HSE predicts that cristobalite-type boron orthophosphate has a computed minimum direct energy gap of 9.535 eV.
LDA predicts that Li5GaN2Te in P4/mmm has a bulk modulus B of 45 GPa.